At the r²SCAN level, Sr$_5$Zr$_3$F$_{22}$ in P2$_1$2$_1$2 shows a G-modulus of 35.0 GPa, a Young's modulus of 91.5 GPa, a Poisson's coefficient ν of 0.31, a density of 4.63 g/cc, a bulk modulus under hydrostatic loading of 77.4 GPa and an elastic anisotropy (universal index) of 0.61.
According to r²SCAN+rVV10 shifted to the HSE06 gap, orthorhombic RhF$_6$ has a n(0) of 2.08, an electronic part of the relative permittivity (ε$_{el}$) of 4.33, an optical constant n at 589 nm of 2.27, a long-wavelength birefringence of 0.019, a birefringence value (Δn) at λ = 589 nm of 0.041 and a reciprocal dispersive power of 5.6.
According to r²SCAN+rVV10, Rb$_2$NaYBr$_6$ in P2$_1$/c has an energy above the convex hull of 0.0 meV per atom, an E$_{coh}$ of 3.66 eV atom⁻¹ and a density of 3.76 g/cc.
At the r²SCAN level, MoCo$_8$ in I4/mmm shows a magnetization of 1.51 T and a spin polarization ratio at the Fermi level of -7 %.